Computed values

crystal, space group, case, method, result, measured
layered LiCoO2, R-3m, at 10 GPa, r²SCAN, me* 1.67 mₑ, -
matlockite-type SrFCl, -, -, PBEsol, bulk modulus 54 GPa, bulk modulus = 61 GPa